Calculated properties

rhombohedral MgLaNS (R3m); r2SCAN meta-GGA; mean electron mass: 0.68 electron masses
orthorhombic BaScAgSe3 (Cmcm); GAM; mean electron mass: 0.94 electron masses
rhombohedral Ag3AuTe2 (R32); DFT (PBEsol) (remark: doubtful); mean electron mass: 0.25 electron masses
CaAsO2Cl (P21/m); DFT-LDA; mean electron mass: 0.73 electron masses
rhombohedral ordered In0.2Ga0.2Al0.6N (R3m); mBJ; mean electron mass: 0.35 electron masses
orthorhombic Ca3PI3 (Pmm2); r2SCAN meta-GGA; mean electron mass: 0.71 electron masses
MgCd3SSe3 (R3m); TASK; mean electron mass: 0.20 electron masses
BaHfBi2O8 (C2/m); r²SCAN+D3(BJ)-ATM; mean electron mass: 0.31 electron masses
orthorhombic ordered Cd0.5Hg0.25Mg0.25Se (Pmm2); r2SCAN meta-GGA; mean electron mass: 0.11 electron masses
monoclinic Sn2S5 (C2/m); DFT (PBEsol) (remark: doubtful); mean electron mass: 0.28 electron masses
orthorhombic BaSr3Bi2O (Immm); PBEsol+D3; mean electron mass: 0.17 electron masses
monoclinic CdGe2Br6 (C2/m); SCAN+rVV10; mean electron mass: 0.49 electron masses
triclinic SnPbGe2Si8 (P1); LAK; mean electron mass: 0.25 electron masses
rhombohedral NaAl2BiO6 (R3); WC; mean electron mass: 0.35 electron masses
trigonal KSnGaF6 (P312); r2SCAN meta-GGA; mean electron mass: 0.69 electron masses
VInSbF6 (P3); r2SCAN meta-GGA; mean electron mass: 0.78 electron masses
CsRbK2BeAs2 (R3m); HISS; mean electron mass: 0.29 electron masses
monoclinic ordered Ba0.5Sr0.5Ag2S2 (C2/m); DFT (PBEsol); mean electron mass: 0.15 electron masses
trigonal BeMg3SeTe3 (P3m1); r2SCAN meta-GGA; mean electron mass: 0.23 electron masses
tetragonal B5N4As (I-4); DFT-LDA (remark: doubtful); mean electron mass: 0.34 electron masses
trigonal BaInGeH (P3m1); r2SCAN meta-GGA; mean electron mass: 0.05 electron masses
rhombohedral Zn7Se5Te2 (R3m); r2SCAN meta-GGA; mean electron mass: 0.12 electron masses
trigonal BaMg2P2O8 (P-3); r²SCAN+D4; mean electron mass: 0.53 electron masses
Mg2Ge2P3Sb (C2); DFT-LDA; mean electron mass: 0.16 electron masses